Simulation summary

AlMoNbNi (#216) | DFT-LDA | average DOS within approximately ±0.2 eV of the Fermi level: 0.626 states/eV per atom | average Fermi velocity: 2.538 10⁵ m/s
Mn2CoRu3Sn2 (Fmmm) | r2SCAN meta-GGA | cell volume per atom: 15 A^3/atom
InPd$_9$Sb$_2$ (#164) | DFT (PBEsol) | bulk modulus B: 176 GPa
CoNi$_4$ (#71) | SOGGA | cell volume per atom: 10 A^3/atom
SSe$_3$TiW (#156) | GFN1-xTB (tight binding) (remark: doubtful: it relaxed to a cell whose proportions differ from the given one's by over 8%) | cell volume per atom: 18 A^3/atom
BiO$_3$Sb (#33) | TASK | hole eff. mass (directional harmonic avg.): 1.360 m_e
Lu2S3 (Pnma), on the lattice of Sb2S3 | rVV10 | average nearest-neighbour interatomic distance: 2.727 Å | mean radius of the first coordination shell around the lutetium site: 2.773 Å
Ga$_5$NSb$_4$ (#8) | optB88-vdW (remark: doubtful: it includes the strain energy of another functional's geometry) | formation energy per atom: -0.1 eV atom⁻¹
PtNiAl2 (Cm) | rev-vdW-DF2 | average DOS within approximately ±0.2 eV of the Fermi level: 0.225 states/eV per atom | average Fermi velocity: 6.615 10⁵ m/s
AuNi$_4$Zr (#216) | DFT-LDA | formation energy per atom: -0.5 eV atom⁻¹
Pt3Mg2Cu (P-3m1) | MACE-MPA-0 (machine-learned potential) | stiffness matrix element C44: 49.56 GPa | Poisson's ratio (Hill): 0.351 | aggregate compressional wave velocity V$_P$: 4.030 km s⁻¹ | isotropic aggregate V$_S$: 1.932 km s⁻¹ | elastic Debye temperature θ$_D$: 259.6 K
Ba2AlTaO6 (Fm-3m) | HSE06 hybrid DFT | calculated energy gap: 5.1 eV
fluorite-type F$_2$Sr, +3% shear strain between [001] and [110] | r2SCAN meta-GGA | strain energy: 1.488 meV/atom | shear stress component: 0.987 GPa
BaCaGeS₄ (P2₁/m) | r2SCAN+D3(BJ)-ATM | hole eff. mass (directional harmonic avg.): 0.748 m_e
C$_2$MgSSc$_4$ (#187) | DFT (PBEsol) (remark: doubtful) | ρ$_{ph}$(300 K) along c: 542.3 micro-ohm cm
LaMoN$_3$ (#11) | HSE06 hybrid DFT | cell volume per atom: 17 A^3/atom